First-principles data

r2SCAN run on InGaZnO4 in the amorphous state, O atom (bonded to 1 Ga and 2 Zn; 3.86 Å from the defect) at an O vacancy holding one H (charge +1; as H on metal; the missing O was bonded to 2 Ga and 1 Zn; nearest metals Ga at 1.9 Å, Zn at 2.4 Å, Ga at 2.9 Å, Ga at 3.0 Å and In at 3.5 Å) (remark: such values missed their lab check; a learned potential made the glass) finished: quadrupole coupling C_Q of ¹⁷O = 5.38 MHz, field-gradient asymmetry η = 0.52